Calculated properties

LaCo₂GeP (I4mm)
functional: OFR2
magnetization M: 0.30 μB/atom

CoRh₂Ni₃Zn₆ (Immm)
functional: DFT (LDA)
remark: doubtful: it includes the strain energy of another functional's geometry
formation energy referenced to the Fm-3m phases of RhNiZn₂ and CoNiZn₂: 3.905 meV atom⁻¹